First-principles data

Within B3LYP-D4/C-PCM, TS2 for the aqueous ClO⁻ oxidation of the Ge-Si bond in the GeH(SiH3)2-SiH3 cluster model of SiGe (3 further explicit waters, etchant at 1 mol/L, multistep oxidation; at this point: Ge-O forms, Ge-Si breaks and O-Cl breaks) is found to have a distance between the central Ge and the leaving Si of 2.480 Å, an unsigned wavenumber of the imaginary mode of 259 cm^-1, a r(Ge–O, forming) of 2.758 Å and an angle θ between the incipient bond and the bond to the leaving group (LG) of 41 °.
Within B3LYP-D4/C-PCM, the fourth transition state in the aqueous oxidation of the Ge-Si bond of Ge(SiH3)F2-SiH3 (a cluster model of SiGe) by HO2⁻ (3 further explicit waters, etchant at 1 mol/L, multistep oxidation; at this point: Ge-O forms and O-O breaks) is found to have a distance between the central Ge and the leaving Si of 4.718 Å, an unsigned wavenumber of the imaginary mode of 424 cm^-1, a r(Ge–O, forming) of 2.620 Å and an angle θ between the incipient bond and the bond to the leaving group (LG) of 24 °.